First-principles data

[r²SCAN+rVV10] 4H-SiC(0001), with one H on each top Si atom, F atom (in HF, which has no bond to the surface; bonded to H; donating an H bond to F) of reacted F2 (split into F (on Si) and HF (with H from the slab, with no bond to the surface)), coverage 1.02 per nm² (remark: other products may be lower): d_F-H = 0.93 Å, d(H···F) of the donated H-bond = 1.79 Å, height relative to the topmost heavy atom of the surface before adsorption = 3.6 Å